Computed values

[r2SCAN+rVV10] hydrogenated amorphous silicon, with 10% H (modelled as H12Si108), reaction Si-H + HBr → Si-Br + H2 of one molecule with one Si-H bond, at one 1.5 Å bond picked as typical, with the attacked Si bonded to H at 1.50, Si at 2.38, Si at 2.39 and Si at 2.41 Å, and the leaving H to 1 Si, with the molecule beside it, before it reacts (remark: a learned potential made the glass): distance between the attacked Si and the leaving H = 1.55 Å, d(Si–Br) between the attacked atom and the Br from the molecule = 3.30 Å, separation between the incoming molecule's Br and the transferred H = 1.52 Å, leaving-H to transferred-H distance = 1.22 Å